Calculated properties

crystal  symmetry  method  density of states within about 0.4 eV of the Fermi level [states/eV per atom]
Mg4SrY3  P4/mmm  optB88-vdW  1.032